| crystal | symmetry | case | method | result |
|---|---|---|---|---|
| Th2Se3 | R-3m | start: r²SCAN | G₀W₀@r²SCAN | lifetime of electrons at 2 eV by G0W0 4.9 fs; inelastic mean free path of electrons at 2 eV by G0W0 0.3 nm; inelastic mean free path of electrons at 5 eV by G0W0 0.4 nm |
| RhMgP | P213 | - | G₀W₀@r²SCAN | lifetime of electrons at 2 eV by G0W0 6.9 fs; inelastic mean free path of electrons at 2 eV by G0W0 2.4 nm; inelastic mean free path of electrons at 5 eV by G0W0 1.0 nm; lifetime of holes at 2 eV by G0W0 5.8 fs; inelastic mean free path of holes at 2 eV by G0W0 0.9 nm |